DFT results

The reaction Si-N + HCl → Si-Cl + H-N of one molecule with one Si-N bond in Hf2Si2O5N2 glass (at one 1.7 Å bond picked for a low transition state, with the attacked Si bonded to 3 O and 1 N, and the leaving N to 2 Si and 2 Hf at angles of 88°, 121° and 142° to the bond, in the product) was studied in r2SCAN+rVV10 (remark: a learned potential made the glass; the attacked bond doesn't fully break), where its d(Si–N) between the attacked and leaving atoms equals 1.81 angstrom, its interatomic distance from the attacked Si center to the Cl of the reacting molecule equals 2.29 angstrom, its Cl(molecule)–H(transferred) distance equals 2.07 angstrom and its leaving N–transferred H separation equals 1.05 angstrom.
Within r2SCAN+rVV10, the reaction Si-N + CH3OH → Si-OCH3 + H-N of one molecule with one Si-N bond in Si2N2O glass (FS, typical bond of 1.69 Å, Si bonded to 1 O and 3 N, leaving N to 3 Si at 90° and 156° to it) (remark: a learned potential made the glass; other bonds change too; the attacked bond doesn't fully break) is found to have a d(Si–N) between the attacked and leaving atoms of 1.84 angstrom, an interatomic distance from the attacked Si center to the O of the reacting molecule of 1.86 angstrom, an O(molecule)–H(transferred) distance of 3.31 angstrom and a leaving N–transferred H separation of 1.02 angstrom.